Relaxed structures from a DFT study of an ordered monolayer of the amine C10H6F17N (R-NH2 → RNH2*, R = 1H,1H,2H,2H-perfluorodecyl) on bare RuAl(110)

They can include metastable forms, forms that only their symmetry keeps from distorting, and reference structures, such as a clean host or a free molecule. Many lattices were held, and may come from another functional. Learned potentials proposed many of the starting structures, and made any amorphous part.

A slab (20 Al, 20 C, 34 F, 12 H, 2 N and 20 Ru atoms), relaxed in rev-vdW-DF2 with the first 20 atoms held:
108
Lattice="-8.9303 8.4196 0 -2.9768 -4.2098 0 0 0 42" pbc="T T F"
Ru -2.977 -2.105 1
Al -4.465 0 1
Al -1.488 0 1
Ru -8.93 2.105 1
Ru -5.954 2.105 1
Ru -2.977 2.105 1
Al -10.419 4.21 1
Al -7.442 4.21 1
Al -4.465 4.21 1
Ru -8.93 6.315 1
Al -4.465 -2.105 3.105
Al -1.488 -2.105 3.105
Ru -5.954 0 3.105
Ru -2.977 0 3.105
Ru 0 0 3.105
Al -7.442 2.105 3.105
Al -4.465 2.105 3.105
Ru -8.93 4.21 3.105
Ru -5.954 4.21 3.105
Al -7.442 6.315 3.105
Ru -2.975 -2.104 5.201
Al -4.469 -0.003 5.189
Al -1.464 -0.003 5.234
Ru -8.926 2.115 5.203
Ru -5.95 2.103 5.201
Ru -2.983 2.102 5.193
Al -10.452 4.205 5.234
Al -7.408 4.214 5.226
Al -4.485 4.212 5.233
Ru -8.933 6.304 5.208
Al -4.476 -2.125 7.278
Al -1.499 -2.106 7.301
Ru -5.93 -0.006 7.297
Ru -3.009 -0.005 7.291
Al -7.429 2.1 7.289
Al -4.467 2.111 7.314
Ru -8.924 4.222 7.279
Al -7.433 6.33 7.298
Ru -0.02 0.007 7.495
Ru -5.948 4.21 7.466
N -5.952 4.188 9.727
H -3.475 -1.69 9.787
H -7.991 4.61 9.845
N -8.938 8.375 9.751
H -5.548 5.11 9.922
H -8.973 7.362 9.899
H -5.266 3.495 10.043
H -10.975 4.455 10.046
H -2.014 0.475 10.099
H -7.54 2.974 10.339
C -7.244 4.032 10.422
C -1.043 0.596 10.61
F -3.026 2.751 10.679
C -3.699 -2.131 10.783
F -4.45 0.067 11.167
C -4.803 -1.259 11.346
H -2.805 -1.988 11.416
H -1.086 0.09 11.589
F -9.143 5.869 11.663
C -7.208 4.488 11.891
H -6.601 5.404 11.99
F -9.454 3.748 12.225
C -8.593 4.82 12.399
H -6.767 3.724 12.551
C -5.095 -1.439 12.865
F -6.392 0.594 12.855
F -2.332 1.442 13.125
F -4.49 2.875 13.053
C -6.337 -0.652 13.42
F -3.974 -1.045 13.548
F -1.194 -1.359 13.835
C -8.608 5.229 13.906
F -10.966 5.023 14.148
F -7.602 6.141 14.085
C -9.93 5.858 14.46
F -8.315 4.104 14.629
F -7.996 1.206 14.926
C -6.319 -0.484 14.983
F -5.314 0.385 15.292
F -5.655 3.335 15.386
F -3.082 2.509 15.543
C -4.682 4.27 15.593
C -9.913 6.124 16.01
F -2.266 -0.283 16.052
F -3.358 -2.218 16.155
F -8.81 6.88 16.285
C -2.242 -1.548 16.564
F -9.821 4.931 16.668
C -7.605 0.374 17.133
F -9.093 2.233 17.153
F -6.599 1.263 17.376
F -7.012 4.422 17.39
C -5.944 5.209 17.71
F -4.368 3.418 17.794
F -4.447 -0.475 17.968
C -2.281 -1.46 18.138
F -2.736 0.864 18.436
F -2.668 -2.675 18.628
F -1.036 -1.173 18.616
C -3.273 -0.368 18.66
C -5.96 5.398 19.264
F -7.117 6.014 19.598
F -7.903 1.957 19.669
F -5.902 4.209 19.9
C -3.621 -0.46 20.181
F -4.359 -1.559 20.447
F -4.341 0.633 20.52
F -2.494 -0.493 20.925

A slab (20 Al, 20 C, 34 F, 12 H, 2 N and 20 Ru atoms), relaxed in rev-vdW-DF2 with the first 20 atoms held:
108
Lattice="2.9768 8.4196 0 -5.9535 4.2098 0 0 0 42" pbc="T T F"
Ru -2.977 2.105 1
Ru 0 2.105 1
Al -4.465 4.21 1
Al -1.488 4.21 1
Al 1.488 4.21 1
Ru -2.977 6.315 1
Ru 0 6.315 1
Al -1.488 8.42 1
Al 1.488 8.42 1
Ru -2.977 10.524 1
Ru 0 0 3.105
Al -1.488 2.105 3.105
Ru -2.977 4.21 3.105
Ru 0 4.21 3.105
Al -4.465 6.315 3.105
Al -1.488 6.315 3.105
Al 1.488 6.315 3.105
Ru -2.977 8.42 3.105
Ru 0 8.42 3.105
Al -1.488 10.524 3.105
Ru 0 2.104 5.188
Al -4.456 4.206 5.187
Al -1.499 4.214 5.19
Ru -2.974 6.333 5.201
Ru -0.008 6.325 5.208
Al -4.46 8.425 5.218
Al 1.477 8.413 5.237
Ru -2.971 10.51 5.201
Ru 0.001 10.51 5.204
Al -1.484 8.42 5.287
Al -1.462 2.092 7.28
Ru -5.886 4.187 7.293
Ru -2.979 4.201 7.308
Ru -0.048 4.224 7.284
Al -4.475 6.307 7.272
Al 1.488 6.327 7.272
Al -1.501 6.354 7.321
Al -1.479 10.477 7.311
Ru -3.052 8.415 7.443
Ru 0.048 8.435 7.478
H 1.303 7.978 9.627
H 0.617 4.066 9.696
N -3.235 8.354 9.685
N 0.426 8.503 9.749
H -3.072 9.331 9.943
H -1.653 1.974 9.961
H -2.442 7.803 10.03
H -4.521 6.765 10.131
C -4.492 7.857 10.284
H -0.198 7.872 10.265
H -1.115 10.792 10.302
C 0.748 9.686 10.585
C -0.505 10.376 11.126
F -2.623 4.174 11.304
F -0.254 5.735 11.358
H 1.386 9.376 11.429
F 1.881 6.262 11.64
H -1.115 9.662 11.705
C 1.273 3.944 11.775
C -3.089 3.106 12.042
C 0.885 5.38 12.057
H 0.462 3.308 12.164
F -5.168 4.251 12.174
H -3.773 7.917 12.356
F -2.049 2.72 12.878
C -4.24 3.623 12.968
F -0.995 7.374 13.343
F -3.13 5.647 13.554
C 0.625 5.625 13.575
F 1.119 7.955 13.649
F -1.854 10.953 13.55
F -0.327 4.724 13.967
C 0.159 7.055 14.013
C -3.805 4.597 14.122
F 0.168 1.721 14.18
F 1.793 5.338 14.231
F -2.969 3.924 14.958
C -4.978 5.183 14.991
F -1.754 8.885 15.407
F -5.697 4.143 15.499
C -0.103 7.179 15.563
F -3.853 7.165 15.656
F 0.355 9.518 15.678
F -1.06 6.27 15.91
C -0.583 8.594 16.04
C -4.507 6.092 16.189
F 1.054 6.873 16.213
F -0.623 3.074 16.343
F -3.648 5.384 16.975
C 0.29 2.412 17.113
F -2.352 10.533 17.39
C -0.818 8.7 17.593
F -0.313 1.34 17.705
F 1.364 4.473 17.679
F -3.207 2.58 17.835
F -1.794 7.813 17.949
C -1.249 10.125 18.08
C 0.762 3.387 18.247
F 0.333 8.362 18.241
F -1.268 4.662 18.466
F -4.298 6.95 19.049
C -0.372 3.941 19.174
C -1.598 10.226 19.604
F -1.014 2.941 19.815
F -2.722 9.535 19.886
F -1.806 11.53 19.901
F 0.196 4.752 20.096
F -0.59 9.758 20.37

A slab (20 Al, 20 C, 34 F, 12 H, 2 N and 20 Ru atoms), relaxed in rev-vdW-DF2 with the first 20 atoms held:
108
Lattice="-8.9303 8.4196 0 -2.9768 -4.2098 0 0 0 42" pbc="T T F"
Ru -2.977 -2.105 1
Al -4.465 0 1
Al -1.488 0 1
Ru -8.93 2.105 1
Ru -5.954 2.105 1
Ru -2.977 2.105 1
Al -10.419 4.21 1
Al -7.442 4.21 1
Al -4.465 4.21 1
Ru -8.93 6.315 1
Al -4.465 -2.105 3.105
Al -1.488 -2.105 3.105
Ru -5.954 0 3.105
Ru -2.977 0 3.105
Ru 0 0 3.105
Al -7.442 2.105 3.105
Al -4.465 2.105 3.105
Ru -8.93 4.21 3.105
Ru -5.954 4.21 3.105
Al -7.442 6.315 3.105
Ru -2.977 -2.116 5.205
Al -4.44 -0.004 5.243
Al -1.518 -0.004 5.218
Ru -8.928 2.107 5.201
Ru -5.951 2.1 5.199
Ru -2.982 2.105 5.2
Al -10.389 4.215 5.238
Al -7.456 4.213 5.223
Al -4.471 4.208 5.192
Ru -8.927 6.323 5.204
Al -4.487 -2.085 7.279
Ru -5.995 0.003 7.291
Ru -0.033 0.006 7.289
Al -7.445 2.101 7.303
Al -4.473 2.088 7.32
Ru -5.945 4.208 7.303
Al -10.419 6.293 7.3
Al -7.44 6.34 7.29
Ru -2.967 0.001 7.479
Ru -8.886 4.216 7.463
H -3.543 -3.467 9.697
N -3.236 -0.072 9.712
N -8.991 4.055 9.685
H -6.144 4.336 9.729
H -4.24 0.136 9.781
H -9.948 4.391 9.826
H -9.001 3.059 9.926
H -3.127 -1.06 9.958
H -8.033 5.813 10.296
H -2.649 1.809 10.415
C -8.097 4.764 10.628
H -0.874 -0.687 10.687
C -1.013 0.405 10.665
C -2.497 0.753 10.692
C -6.714 4.124 10.667
H -6.796 3.029 10.751
F -6.763 0.265 10.875
F -1.961 -2.736 11.347
H -8.535 4.745 11.639
H -2.907 0.597 11.705
C -3.206 -3.185 11.81
F -8.753 1.8 11.783
F -4.631 2.65 11.81
C -4.504 4.008 11.949
C -5.927 4.625 11.853
F -3.824 -2.067 12.323
F -8.211 7.381 12.366
F -5.322 0.215 12.854
C -11.843 4.224 12.96
F -6.577 4.361 13.043
C -6.628 0.11 13.249
F -1.14 -0.427 13.445
F -7.025 1.318 13.745
F -9.735 5.032 13.681
F -3.158 2.086 13.887
C -10.972 4.706 14.165
C -3.686 3.241 14.392
F -2.609 -2.599 14.706
F -7.72 6.597 14.748
F -4.977 3.017 14.767
F -4.549 -0.325 15.305
C -10.812 3.626 15.308
F -8.439 3.64 15.456
C -5.842 -0.571 15.673
F -8.968 7.874 16.066
F -6.382 0.57 16.192
C -9.551 3.848 16.219
F -2.528 1.335 16.28
F -9.565 5.141 16.662
C -2.856 2.551 16.807
F -6.5 5.811 16.998
F -4.114 2.482 17.333
F -3.546 -1.554 17.483
C -9.471 2.889 17.46
F -7.074 2.999 17.592
C -4.811 -1.365 17.961
F -10.569 3.087 18.245
F -4.943 -0.071 18.374
C -8.2 3.08 18.357
F -1.919 0.627 18.885
F -8.259 4.316 18.936
F -7.878 0.783 19.012
C -4.971 -2.276 19.223
C -8.041 2.03 19.508
F -3.17 2.162 19.845
F -3.966 -1.991 20.081
F -6.941 2.357 20.222
F -9.114 2.04 20.327

A slab (12 Al, 10 C, 17 F, 6 H, 1 N and 12 Ru atoms), relaxed in rev-vdW-DF2 with the first 12 atoms held:
58
Lattice="-5.9535 4.2098 0 -2.9768 -4.2098 0 0 0 42" pbc="T T F"
Ru -2.977 -2.105 1
Al -7.442 0 1
Al -4.465 0 1
Al -1.488 0 1
Ru -5.954 2.105 1
Ru -2.977 2.105 1
Al -4.465 -2.105 3.105
Al -1.488 -2.105 3.105
Ru -5.954 0 3.105
Ru -2.977 0 3.105
Ru 0 0 3.105
Al -4.465 2.105 3.105
Ru -2.981 -2.1 5.199
Al -7.419 0 5.233
Al -4.495 -0.003 5.24
Al -1.483 0 5.193
Ru -5.95 2.106 5.2
Ru -2.976 2.1 5.205
Al -4.469 -2.086 7.323
Ru -2.957 0.001 7.287
Ru -0.008 -0.001 7.307
Al -7.434 2.109 7.278
Al -4.464 2.087 7.29
Ru -5.98 -0.007 7.488
H -5.698 3.818 9.345
N -5.954 0.121 9.766
H -5.045 -0.309 9.972
H -5.844 1.121 9.963
H -2.393 -3.036 10.152
C -8.365 0.087 10.323
F -1.733 -0.475 10.617
H -3.964 2.674 10.59
C -6.978 -0.438 10.687
C -0.55 -0.245 11.3
F -3.954 -2.149 11.608
H -6.728 -0.18 11.732
F -6.23 2.795 11.997
C -3.819 -3.315 12.329
F -3.218 0.799 12.373
F -2.724 -3.199 13.143
C -2.132 0.749 13.208
F -5.188 -1.123 13.679
F -2.106 -0.464 13.831
F -4.699 1.878 14.196
C -5.281 -2.34 14.301
C -3.667 1.821 15.088
F -4.265 -2.456 15.202
F -6.814 -0.032 15.429
F -3.718 0.634 15.76
F -6.255 3.008 16.035
C -6.841 -1.214 16.116
C -5.213 2.944 16.914
F -5.813 -1.235 17.013
F -2.391 -3.108 17.352
F -5.283 1.771 17.609
C -8.392 -0.108 17.951
F -0.682 -0.261 18.515
F -7.457 -0.157 18.922

A slab (12 Al, 10 C, 17 F, 6 H, 1 N and 12 Ru atoms), relaxed in rev-vdW-DF2 with the first 12 atoms held:
58
Lattice="-5.9535 4.2098 0 -2.9768 -4.2098 0 0 0 42" pbc="T T F"
Ru -2.977 -2.105 1
Al -7.442 0 1
Al -4.465 0 1
Al -1.488 0 1
Ru -5.954 2.105 1
Ru -2.977 2.105 1
Al -4.465 -2.105 3.105
Al -1.488 -2.105 3.105
Ru -5.954 0 3.105
Ru -2.977 0 3.105
Ru 0 0 3.105
Al -4.465 2.105 3.105
Ru -5.952 -2.103 5.208
Ru -2.975 -2.107 5.199
Al -7.417 0.001 5.241
Al -4.481 0.002 5.224
Al -1.492 0 5.186
Ru -5.952 2.107 5.207
Al -4.464 -2.09 7.309
Ru -2.953 -0.001 7.298
Ru -0.052 -0.005 7.289
Al -7.455 2.078 7.315
Al -4.468 2.116 7.301
Ru -5.934 0.002 7.469
N -6.181 0.029 9.695
H -7.195 0.192 9.733
H -3.079 2.162 10.003
H -3.713 -1.073 10.112
H -5.744 0.884 10.058
C -5.848 -1.121 10.569
C -4.381 -1.085 10.995
F -1.112 0.761 11.053
H -6.488 -1.107 11.466
F -1.706 -2.247 11.594
H -4.176 -0.183 11.597
C -4.068 -2.306 11.833
C -2.686 -2.247 12.559
F -5.038 -2.476 12.81
F -5.437 3.824 12.871
F -2.615 -1.065 13.241
F -5.977 0.746 13.341
C -8.353 0.795 13.567
C -6.958 0.86 14.293
F -3.367 -3.413 14.523
F -3.89 2.733 14.744
F -6.834 2.068 14.909
F -4.365 -0.26 15.178
C -6.748 -0.27 15.372
C -5.361 -0.222 16.109
F -7.724 -0.16 16.318
F -5.191 -2.586 16.454
F -5.279 0.953 16.803
F -2.717 -1.385 16.993
C -5.127 -1.397 17.121
C -3.749 -1.365 17.865
F -6.1 -1.369 18.077
F -3.672 -2.465 18.648
F -3.645 -0.268 18.645

A slab (12 Al, 10 C, 17 F, 6 H, 1 N and 12 Ru atoms), relaxed in rev-vdW-DF2 with the first 12 atoms held:
58
Lattice="-5.9535 4.2098 0 -2.9768 -4.2098 0 0 0 42" pbc="T T F"
Ru -2.977 -2.105 1
Al -7.442 0 1
Al -4.465 0 1
Al -1.488 0 1
Ru -5.954 2.105 1
Ru -2.977 2.105 1
Al -4.465 -2.105 3.105
Al -1.488 -2.105 3.105
Ru -5.954 0 3.105
Ru -2.977 0 3.105
Ru 0 0 3.105
Al -4.465 2.105 3.105
Ru -5.953 -2.104 5.208
Ru -2.977 -2.107 5.2
Al -7.416 0.001 5.24
Al -4.483 0.002 5.224
Al -1.494 -0.001 5.185
Ru -5.952 2.107 5.207
Al -4.467 -2.088 7.314
Ru -2.957 -0.001 7.297
Ru -0.055 -0.005 7.285
Al -7.458 2.08 7.315
Al -4.472 2.111 7.301
Ru -5.944 0 7.473
N -6.238 0.018 9.697
H -7.254 0.169 9.711
H -3.142 2.152 10.004
H -3.778 -1.06 10.139
H -5.819 0.876 10.074
C -5.916 -1.134 10.574
C -4.453 -1.098 11.016
F -1.122 0.756 11.004
H -6.566 -1.12 11.464
H -4.26 -0.208 11.64
F -1.768 -2.252 11.665
C -4.135 -2.339 11.823
C -2.779 -2.275 12.598
F -5.133 -2.57 12.76
F -5.582 3.787 12.906
F -2.741 -1.104 13.301
F -6.095 0.672 13.38
C -2.518 -3.453 13.601
C -7.078 0.789 14.329
F -3.486 -3.425 14.556
F -4.001 2.653 14.726
F -6.94 1.986 14.962
F -4.499 -0.323 15.245
C -6.885 -0.364 15.387
C -5.516 -0.318 16.156
F -7.881 -0.289 16.315
F -2.391 1.52 16.47
F -5.465 0.843 16.875
F -2.882 -1.577 17
C -5.287 -1.509 17.149
C -3.902 -1.498 17.882
F -6.254 -1.48 18.111
F -3.754 -0.383 18.626
F -3.851 -2.576 18.696

A slab (28 Al, 20 C, 34 F, 12 H, 2 N and 28 Ru atoms), relaxed in rev-vdW-DF2 with the first 28 atoms held:
124
Lattice="8.9303 8.4196 0 -5.9535 4.2098 0 0 0 42" pbc="T T F"
Ru -2.977 2.105 1
Ru 0 2.105 1
Al -4.465 4.21 1
Al -1.488 4.21 1
Al 1.488 4.21 1
Al 4.465 4.21 1
Ru -2.977 6.315 1
Ru 0 6.315 1
Ru 2.977 6.315 1
Ru 5.954 6.315 1
Al 1.488 8.42 1
Al 4.465 8.42 1
Al 7.442 8.42 1
Ru 2.977 10.524 1
Ru 0 0 3.105
Al -1.488 2.105 3.105
Al 1.488 2.105 3.105
Ru -2.977 4.21 3.105
Ru 0 4.21 3.105
Ru 2.977 4.21 3.105
Al -1.488 6.315 3.105
Al 1.488 6.315 3.105
Al 4.465 6.315 3.105
Ru 0 8.42 3.105
Ru 2.977 8.42 3.105
Ru 5.954 8.42 3.105
Al 1.488 10.524 3.105
Al 4.465 10.524 3.105
Ru 0.003 2.107 5.2
Al -4.46 4.208 5.201
Al -1.495 4.212 5.197
Al 1.505 4.213 5.243
Al 4.451 4.215 5.231
Ru -2.98 6.326 5.202
Ru -0.001 6.315 5.197
Ru 2.977 6.314 5.204
Ru 5.954 6.321 5.203
Al 1.485 8.42 5.196
Al 4.482 8.417 5.241
Al 7.431 8.419 5.232
Ru 2.979 10.523 5.197
Ru 5.954 10.515 5.199
Al -1.487 2.094 7.303
Al 1.487 2.123 7.314
Ru -5.919 4.208 7.306
Ru -2.975 4.209 7.31
Ru -0.05 4.206 7.298
Al -1.496 6.324 7.297
Al 1.476 6.287 7.305
Al 4.469 6.324 7.301
Ru 0.024 8.416 7.308
Ru 2.935 8.413 7.301
Al 1.49 10.538 7.298
Al 4.463 10.505 7.303
Ru 2.99 4.215 7.468
Ru 5.97 8.422 7.462
H 2.736 12.342 9.568
N 2.82 4.228 9.707
H -0.422 7.911 9.714
N 5.893 8.533 9.697
H 1.814 4.052 9.816
H 4.916 8.27 9.871
H 2.963 5.197 10.014
H 5.959 9.523 9.962
H -2.46 6.5 10.168
H 6.765 6.689 10.199
C -2.383 7.515 10.594
C 6.779 7.727 10.572
C 8.213 8.26 10.574
C -0.92 7.936 10.713
H -0.69 0.915 10.819
F -3.596 3.145 10.818
F 2.1 7.349 10.986
F -0.019 5.763 11.063
H -0.844 8.964 11.097
F 3.113 10.369 11.276
H 3.109 3.295 11.597
F -4.271 5.093 11.632
C -0.17 7.01 11.643
H 6.388 7.734 11.604
C 3.075 11.714 11.595
C -4.369 3.737 11.788
C 1.247 7.507 12.059
F 1.164 8.837 12.361
F -1.653 4.146 12.455
F 4.092 6.096 12.703
F -1.9 1.969 12.802
F -0.872 6.828 12.829
F 2.472 11.826 12.843
F 3.728 8.261 12.98
C -3.79 3.367 13.204
F 1.675 5.432 13.174
C -2.233 3.219 13.263
C 1.873 6.778 13.298
C 3.42 7.027 13.459
F 4.616 10.601 13.624
F 0.506 3.008 13.818
F -4.163 4.352 14.073
F 6.055 7.681 14.184
F 1.243 7.218 14.424
C -1.673 3.397 14.722
F 5.859 5.548 14.773
C -0.251 2.772 14.933
C 3.922 6.926 14.941
F -1.624 4.733 14.987
F -0.402 1.426 15.088
C 5.479 6.823 15.078
F 2.705 2.752 15.454
F 3.363 5.82 15.512
F -2.529 2.802 15.603
F 3.506 8.043 15.606
F 2.331 11.155 15.771
F 0.777 4.657 15.989
C 0.503 3.336 16.183
C 1.864 2.642 16.508
C 6.01 7.183 16.508
F 6.021 8.538 16.643
F -4.256 5.548 16.812
C 1.502 10.867 16.801
F 1.491 9.532 16.999
F -0.311 3.201 17.272
F 5.177 6.648 17.449
F 2.42 3.266 17.571
F 1.968 11.466 17.917

A slab (28 Al, 20 C, 34 F, 12 H, 2 N and 28 Ru atoms), relaxed in rev-vdW-DF2 with the first 28 atoms held:
124
Lattice="-8.9303 4.2098 0 -2.9768 -8.4196 0 0 0 42" pbc="T T F"
Ru -5.954 -6.315 1
Ru -2.977 -6.315 1
Al -10.419 -4.21 1
Al -7.442 -4.21 1
Al -4.465 -4.21 1
Al -1.488 -4.21 1
Ru -8.93 -2.105 1
Ru -5.954 -2.105 1
Ru -2.977 -2.105 1
Al -7.442 0 1
Al -4.465 0 1
Al -1.488 0 1
Ru -8.93 2.105 1
Ru -5.954 2.105 1
Al -4.465 -6.315 3.105
Ru -8.93 -4.21 3.105
Ru -5.954 -4.21 3.105
Ru -2.977 -4.21 3.105
Al -10.419 -2.105 3.105
Al -7.442 -2.105 3.105
Al -4.465 -2.105 3.105
Al -1.488 -2.105 3.105
Ru -8.93 0 3.105
Ru -5.954 0 3.105
Ru -2.977 0 3.105
Ru 0 0 3.105
Al -7.442 2.105 3.105
Al -4.465 2.105 3.105
Ru -5.949 -6.303 5.201
Ru -2.985 -6.294 5.202
Al -10.437 -4.203 5.201
Al -7.431 -4.21 5.228
Al -1.501 -4.21 5.232
Ru -8.927 -2.104 5.19
Ru -5.95 -2.124 5.209
Ru -2.978 -2.118 5.206
Al -7.427 -0.006 5.208
Al -4.467 -0.003 5.198
Al -1.485 0.002 5.201
Ru -8.924 2.096 5.199
Ru -5.964 2.113 5.193
Al -4.465 -4.209 5.302
Ru -2.992 -8.407 7.321
Al -4.461 -6.274 7.317
Ru -8.972 -4.204 7.292
Al -10.415 -2.108 7.272
Al -7.449 -2.096 7.308
Al -4.464 -2.141 7.311
Al -1.471 -2.082 7.285
Ru -8.899 0.004 7.304
Ru -5.931 -0.005 7.317
Ru -2.978 0.003 7.297
Al -7.441 2.106 7.345
Al -4.482 2.102 7.259
Ru -6.03 -4.22 7.474
Ru -2.897 -4.209 7.486
N -6.251 -4.251 9.722
N -2.652 -3.943 9.734
H -9.481 0.122 9.724
H -2.784 -2.932 9.85
H -4.723 1.871 9.826
H -7.223 -3.948 9.856
H -10.777 -2.186 9.926
H -5.674 -3.461 10.025
H -5.198 -6.052 10.087
H -3.438 -4.388 10.219
C -10.312 -0.124 10.418
C -5.971 -5.437 10.581
C -10.272 -1.617 10.73
F -3.201 0.015 10.736
C -7.238 -6.269 10.791
H -9.23 -1.973 10.758
F -6.022 -0.166 10.937
F -3.275 -7.995 11.295
H -10.166 0.47 11.339
H -7.983 -5.698 11.37
C -3.945 0.868 11.529
H -5.586 -5.113 11.56
F -10.1 -4.187 11.873
F -4.335 -2.114 11.912
C -5.219 0.104 12.017
C -10.911 -1.96 12.056
F -3.18 -5.481 12.213
C -11.232 -3.481 12.206
F -6.899 -2.531 12.236
F -3.181 1.136 12.653
C -4.963 -1.243 12.775
F -1.427 -1.291 12.923
F -5.89 0.954 12.854
F -10.101 -1.575 13.107
C -6.251 -1.977 13.315
F -8.312 2.17 13.329
C -11.68 -3.925 13.642
F -7.678 -4.575 13.686
F -4.959 -3.921 13.84
F -4.136 -1 13.827
C -9.278 3.039 13.751
F -7.088 -1.083 13.902
F -3.7 -7.267 14.093
F -2.156 -3.372 14.434
C -5.92 -3.102 14.368
F -10.583 -3.842 14.452
C -7.141 -3.986 14.799
F -9.025 0.376 15.133
F -6.018 -6.056 15.181
C -0.809 -1.562 15.21
F -8.073 -3.168 15.364
C -1.203 -3.073 15.367
F -5.861 2.081 15.424
F -5.431 -2.496 15.485
F -1.887 -0.79 15.529
C -6.791 -5.13 15.815
F -3.18 -5.277 16.078
F -8.732 2.914 16.092
C -8.034 -5.877 16.408
F -10.059 -1.586 16.672
C -1.759 -3.468 16.777
C -2.17 -4.973 16.921
F -6.094 -4.617 16.87
F -2.868 -2.725 17.058
F -4.614 1.491 17.132
F -8.747 -5.064 17.215
F -9.731 0.995 17.716
F -2.589 -5.178 18.19

A slab (28 Al, 20 C, 34 F, 12 H, 2 N and 28 Ru atoms), relaxed in rev-vdW-DF2 with the first 28 atoms held:
124
Lattice="8.9303 8.4196 0 -5.9535 4.2098 0 0 0 42" pbc="T T F"
Ru -2.977 2.105 1
Ru 0 2.105 1
Al -4.465 4.21 1
Al -1.488 4.21 1
Al 1.488 4.21 1
Al 4.465 4.21 1
Ru -2.977 6.315 1
Ru 0 6.315 1
Ru 2.977 6.315 1
Ru 5.954 6.315 1
Al 1.488 8.42 1
Al 4.465 8.42 1
Al 7.442 8.42 1
Ru 2.977 10.524 1
Ru 0 0 3.105
Al -1.488 2.105 3.105
Al 1.488 2.105 3.105
Ru -2.977 4.21 3.105
Ru 0 4.21 3.105
Ru 2.977 4.21 3.105
Al -1.488 6.315 3.105
Al 1.488 6.315 3.105
Al 4.465 6.315 3.105
Ru 0 8.42 3.105
Ru 2.977 8.42 3.105
Ru 5.954 8.42 3.105
Al 1.488 10.524 3.105
Al 4.465 10.524 3.105
Ru 0.001 2.105 5.199
Al -4.461 4.208 5.2
Al -1.498 4.21 5.197
Al 1.502 4.212 5.24
Al 4.452 4.214 5.23
Ru -2.982 6.327 5.199
Ru -0.004 6.312 5.194
Ru 2.977 6.312 5.2
Ru 5.957 6.319 5.205
Al 1.485 8.417 5.199
Al 4.485 8.415 5.245
Al 7.431 8.417 5.233
Ru 2.979 10.52 5.202
Ru 5.952 10.513 5.203
Al -1.489 2.093 7.299
Al 1.487 2.123 7.312
Ru -5.917 4.212 7.304
Ru -2.979 4.207 7.313
Ru -0.051 4.205 7.298
Al -1.501 6.321 7.291
Al 1.475 6.291 7.295
Al 4.469 6.329 7.294
Ru 0.018 8.417 7.308
Ru 2.942 8.416 7.303
Al 1.494 10.536 7.313
Al 4.465 10.505 7.315
Ru 2.986 4.218 7.456
Ru 5.981 8.419 7.476
H -0.353 7.842 9.563
N 2.838 4.235 9.687
N 5.906 8.498 9.725
H -0.183 0.153 9.753
H 1.85 3.99 9.83
H 4.952 8.85 9.866
H 2.923 5.214 9.982
H 5.889 7.519 10.036
H -1.963 1.853 10.139
H -2.374 6.549 10.204
C -2.285 7.588 10.566
C -0.821 8.026 10.561
C 6.839 9.271 10.586
F 2.171 7.305 10.717
C 8.188 8.562 10.718
H -0.728 9.101 10.775
H 2.086 11.714 11
F -3.673 4.298 11.142
F -0.055 5.905 11.304
F 0.515 2.065 11.377
H 3.276 3.418 11.595
C -0.053 7.256 11.607
H 6.392 9.398 11.585
C 0.108 0.803 11.786
C 1.43 7.691 11.813
F 1.475 9.059 11.895
C -4.555 4.216 12.185
F 4.228 6.253 12.375
F 4.036 11.313 12.355
F 4.028 8.455 12.555
F -0.659 7.399 12.846
F -0.635 0.985 12.936
F -1.749 3.705 12.866
C 2.115 7.099 13.094
C 3.675 7.264 13.123
F 1.839 5.763 13.172
F -3.474 5.998 13.356
C -3.848 4.686 13.509
F 6.414 7.423 13.543
C -2.582 3.861 13.933
F 1.612 7.721 14.196
F -3.007 2.627 14.346
F -4.732 4.591 14.54
F -0.057 9.699 14.504
F -0.914 5.452 14.552
C 5.788 6.841 14.615
C 4.269 7.21 14.577
F 2.634 10.739 15.02
F -0.359 2.613 15.099
C -1.762 4.54 15.103
F 4.103 8.436 15.148
F 3.589 6.277 15.301
F 6.761 8.641 15.833
C -0.915 3.527 15.944
F 1.283 4.451 15.908
C 6.515 7.306 15.921
F -2.611 5.19 15.951
C 1.923 10.789 16.171
F 1.722 9.533 16.622
F -1.747 2.883 16.815
C 0.247 4.196 16.757
F 5.706 7.068 16.995
F 2.633 11.472 17.094
F -0.184 5.375 17.295
F 1.046 2.056 17.489
C 0.795 3.312 17.925
F 1.947 3.853 18.38
F -0.086 3.258 18.945
